[r2SCAN on r2SCAN+rVV10 geometries] gaseous bis(1-dimethylamino-2-methyl-2-propoxo)tin (Sn(dmamp)2), C atom (bonded to O and 3 C; one of 2 alike), one molecule in free space: initial-state Bader charge of C (no core hole) = 0.63 e, Bader charge of C with the core hole (hole charge included) = -0.49 e, max–min spread in initial-state C 1s chemical shifts among like atoms = 0.10 eV
[rev-vdW-DF2] bond scission of adsorbed CH₂C(O)CH₂O that gives CH₂C(CH₂)O* and O* on copper (111): breaking C-O bond distance at the TS = 2.38 Å, ν_imag of the transition state (magnitude, slab frozen) = 108 cm⁻¹, Bader charge on the adsorbate in the transition state (net) = -1.41 e, ZPVE correction to the forward barrier height = -0.09 eV